r2SCAN on r2SCAN+rVV10 geometries run on amorphous Si40C44H60 (SiC:H, [H] = 42 at.%), reaction Si-C + CH3OH → Si-OCH3 + H-C of one molecule with one Si-C bond, for one 1.89 Å Si–C bond giving a low product, where the attacked Si has 4 C nearest neighbours and the leaving C has 1 H and 3 Si at 84°, 113° and 116° to the bond (remark: not checked against measurements; the glass is a bond-switching model) finished: pre-reaction complex (PRC) formation energy from the free gas molecule and the empty glass host = 0.39 eV
r2SCAN+rVV10 run on amorphous GeS2, reaction S-S + H2O → S-OH + H-S of one molecule with one S-S bond, at one 2.05 Å bond picked as typical, with the attacked S bonded to 1 S and 1 Ge, and the leaving S to 1 S and 1 Ge at an angle of 101° to the bond (remark: not checked against measurements; a learned potential made the glass) finished: pre-reaction complex (PRC) formation energy from the free gas molecule and the empty glass host = -0.38 eV